r²SCAN+rVV10 with HSE06 band edges gives rhombohedral ZnTiO₃(0001)/orthorhombic TlI(010) a conduction offset (film less substrate) of 0.61 eV.
r²SCAN+rVV10 with HSE06 band edges gives Fm-3m PbSe(100) on P42/m PdS(001) a conduction offset (film less substrate) of -0.16 eV.